Simulation summary

Cs3SbH2 (space group Pnma) by diffusion Monte Carlo on cohesion (with LDA's fixed nodes) → E_coh (DMC) 2.03 eV/atom
chalcopyrite MgSiP2 (space group I-42d) by diffusion Monte Carlo on cohesion (with LDA's fixed nodes) → E_coh (DMC) 3.776 eV/atom
calcite-type ScBO3 (space group R-3c) by diffusion Monte Carlo on cohesion (with LDA's fixed nodes) → E_coh (DMC) 6.99 eV/atom
MgAl10O16 (space group R3m) by diffusion Monte Carlo on cohesion (with LDA's fixed nodes) → E_coh (DMC) 6.34 eV/atom
Ba3P2S8 (space group P-3m1) by diffusion Monte Carlo on cohesion (with LDA's fixed nodes) → E_coh (DMC) 4.20 eV/atom
Na3BrCl2 (space group P-3m1) by diffusion Monte Carlo on cohesion (with LDA's fixed nodes) → E_coh (DMC) 3.26 eV/atom
Sc2S3 (space group R-3c) by diffusion Monte Carlo on cohesion (with LDA's fixed nodes) → E_coh (DMC) 5.45 eV/atom; vs experiment: Sc2S3 (Fddd): cohesive energy = 5.71 eV per atom (heats of formation)
Ca5Si2N6 (space group C2/c) by diffusion Monte Carlo on cohesion (with LDA's fixed nodes) → E_coh (DMC) 4.96 eV/atom
olivine-type LiScSiO4 by diffusion Monte Carlo on cohesion (with LDA's fixed nodes) → E_coh (DMC) 6.33 eV/atom
SrCaMgP2 (space group Cmc2_1) by diffusion Monte Carlo on cohesion (with LDA's fixed nodes) → E_coh (DMC) 3.581 eV/atom
KSrCl3 (space group R-3) by diffusion Monte Carlo on cohesion (with LDA's fixed nodes) → E_coh (DMC) 3.90 eV/atom
Rb2Sr(SeO4)2 (space group R-3m) by diffusion Monte Carlo on cohesion (with LDA's fixed nodes) → E_coh (DMC) 4.07 eV/atom
BaSr5O6 (space group C2/m) by diffusion Monte Carlo on cohesion (with LDA's fixed nodes) → E_coh (DMC) 5.19 eV/atom
rock-salt barium monosulfide by diffusion Monte Carlo on cohesion (with LDA's fixed nodes) → E_coh (DMC) 4.82 eV/atom; vs experiment: cohesive energy = 217.6 kcal/mol, or 4.718 eV per atom (experimental atomization energy per formula unit)
magnesium metaborate (space group C2/c) by diffusion Monte Carlo on cohesion (with LDA's fixed nodes) → E_coh (DMC) 6.34 eV/atom
LiAlAs2O7 (space group C2) by diffusion Monte Carlo on cohesion (with LDA's fixed nodes) → E_coh (DMC) 4.82 eV/atom
barium thiocyanate (space group C2/c) by diffusion Monte Carlo on cohesion (with LDA's fixed nodes) → E_coh (DMC) 5.21 eV/atom
SrAl2As2O7 (space group R-3) by diffusion Monte Carlo on cohesion (with LDA's fixed nodes) → E_coh (DMC) 5.44 eV/atom
BeAl2SiN4 (space group I-42m) by diffusion Monte Carlo on cohesion (with LDA's fixed nodes) → E_coh (DMC) 5.795 eV/atom
Al3O3N (space group R-3m) by diffusion Monte Carlo on cohesion (with LDA's fixed nodes) → E_coh (DMC) 6.22 eV/atom
Cs3OCl (space group Pnma) by diffusion Monte Carlo on cohesion (with LDA's fixed nodes) → E_coh (DMC) 2.90 eV/atom
diyttrium triselenide (space group Fddd) by diffusion Monte Carlo on cohesion (with LDA's fixed nodes) → E_coh (DMC) 5.53 eV/atom
RbNa2BO3 (space group Pmmn) by diffusion Monte Carlo on cohesion (with LDA's fixed nodes) → E_coh (DMC) 4.68 eV/atom
elpasolite Cs2KScCl6 by diffusion Monte Carlo on cohesion (with LDA's fixed nodes) → E_coh (DMC) 3.84 eV/atom